Calculated properties

According to AM05, HfZr2Co3Zn3In3 (Imm2) (remark: doubtful: it includes the strain energy of another functional's geometry) has a mixing energy relative to ZrCoZnIn and HfCoZnIn in the F-43m structure of -0.508 meV per atom.